r2SCAN+rVV10 predicts that TiMnTe4 (P-3m1) (+0.75% shear strain between [11-20] and [0001]) has a lowest optical-branch frequency at the BZ center (negative for an imaginary mode) of 21.11 cm^-1.